DFT results

| formula | system | theory | remark | result |
|---|---|---|---|---|
| hydrogenated amorphous silicon carbide (SiC:H) with 42% H (modelled as Si40C44H60) | one CO molecule, at one cell's bottleneck, centred 1.23 Å from the nearest atom of the undisturbed glass, closest contact C to H 1.87 Å | PBE0-D3(BJ) on r2SCAN+rVV10 geometries | not checked against measurements; the glass is a bond-switching model; for the intact gas, which may also react with the glass | barrier to permeation (highest point of the easiest path through the glass, relative to the free gas) 0.80 eV; barrier to diffusion (highest point of the easiest path through the glass, relative to the lowest site) 1.04 eV |
| hydrogenated amorphous carbon (a-C:H, 36 at.% H, C96H54 cell) | one Xe atom, in the bottleneck ring (15 C) of one supercell, centered 0.39 Å from the nearest atom of the undistorted network, nearest contact 2.04 Å (Xe–C) | r2SCAN on r2SCAN+rVV10 geometries | not checked against measurements; the glass is a bond-switching model; the gas is partly an ion, which semilocal DFT favours | barrier to permeation (highest point of the easiest path through the glass, relative to the free gas) 9.60 eV; barrier to diffusion (highest point of the easiest path through the glass, relative to the lowest site) 9.54 eV |
| Nb2O5 in non-crystalline form | one Ar atom, at one cell's limiting aperture, a ring window of 5 Nb and 5 O atoms, centered 1.91 Å from the closest atom of the undeformed glass, nearest contact Ar–O 2.48 Å | PBE0-D3(BJ) on r2SCAN+rVV10 geometries | not checked against measurements; a learned potential made the glass; bonds of the glass change | barrier to permeation (highest point of the easiest path through the glass, relative to the free gas) 3.06 eV; barrier to diffusion (highest point of the easiest path through the glass, relative to the lowest site) 2.93 eV |
| BPSG with an atomic ratio B:P:Si = 3:2:14 (modeled as Si28B6P4O75) | one Ar atom, one cell's permeation bottleneck, inside a 7 Si/1 B/8 O ring, center 1.64 Å from the nearest original glass atom position, tightest contact 2.52 Å from Ar to B | r2SCAN+rVV10 | not checked against measurements; the glass is a bond-switching model | barrier to permeation (highest point of the easiest path through the glass, relative to the free gas) 1.60 eV; barrier to diffusion (highest point of the easiest path through the glass, relative to the lowest site) 1.84 eV; zero-point correction to the barrier to permeation 0.02 eV |
| a-Si:H (10% H, H12Si108 cell) | one Ar atom, bottleneck of a single cell, Si16 ring, center 1.36 Å from nearest unperturbed host atom, min. contact Ar–H 2.23 Å | r2SCAN on r2SCAN+rVV10 geometries | not checked against measurements; a learned potential made the glass | barrier to permeation (highest point of the easiest path through the glass, relative to the free gas) 2.21 eV; barrier to diffusion (highest point of the easiest path through the glass, relative to the lowest site) 1.84 eV |
| low-density amorphous SiO2 | one Ne atom, bottleneck geometry for a single cell: centre to nearest atom of the empty glass 3.08 Å, shortest guest–glass separation Ne···O 3.08 Å | PBE0-D3(BJ) on r2SCAN+rVV10 geometries | not checked against measurements; the glass is a bond-switching model; the barrier is only a lower bound for its path; a lower path may be missing; the top is approximate, as no saddle converged | barrier to permeation (highest point of the easiest path through the glass, relative to the free gas) -0.06 eV; barrier to diffusion (highest point of the easiest path through the glass, relative to the lowest site) 0.02 eV |
| low-k organosilicate glass (SiCOH) with a 1:1 CH3:Si ratio (Si22C22O33H66 supercell) | one HF molecule, bottleneck geometry for a single cell: centre to nearest atom of the empty glass 1.32 Å, shortest guest–glass separation H···O 1.54 Å | PBE0-D3(BJ) on r2SCAN+rVV10 geometries | not checked against measurements; the glass is a bond-switching model; a lower path may be missing | barrier to permeation (highest point of the easiest path through the glass, relative to the free gas) -0.06 eV; barrier to diffusion (highest point of the easiest path through the glass, relative to the lowest site) 0.41 eV |
| Si36F8O68 model of FSG (SiOF) containing 7 atom % F | one NO molecule, at one cell's limiting aperture, a ring window of 8 Si and 8 O atoms, centered 2.41 Å from the closest atom of the undeformed glass, nearest contact N–O 2.66 Å | r2SCAN on r2SCAN+rVV10 geometries | not checked against measurements; the glass is a bond-switching model; the search can miss sites where the gas takes an electron or reacts | barrier to permeation (highest point of the easiest path through the glass, relative to the free gas) 0.36 eV; barrier to diffusion (highest point of the easiest path through the glass, relative to the lowest site) 0.48 eV |